DFT results

Calculations on a Zn atom (bonded to 4 O at 1.92 to 2.05 Å) in low-density amorphous InGaZnO4 (4.75 g/cm³) (pristine, quenched model 2) with LAK on r2SCAN geometries (remark: such values missed their lab check; a learned potential made the glass) yield a ⁶⁷Zn NQCC (C_Q) of 19.2 MHz.